When Se8TeO3 (C2) is calculated with rev-vdW-DF2 (remark: doubtful: the cell and its end members may not have kept one structure), the mixing energy relative to Se2Te and Se2O in the C2 structure is 63.82 meV per atom.